Computed values

O vacancy with 2 neighboring O replaced by 2 N, near the a-HfO2/a-In2O3 interface, 0.0 angstroms inside the HfO2 (amorphous) from interface 1
functional: DFT (r2SCAN)
remark: one site in one model; shallow levels aren't counted; involves a charge at which two N have bonded as N2 or its anion; the defect moves or rebonds away from this site; includes a wider rearrangement of the stack; its depth differs with its charge
stable charge with the Fermi level at the VBM of amorphous In2O3: 6 e
stable charge with the Fermi level at the CBM of amorphous In2O3: 5 e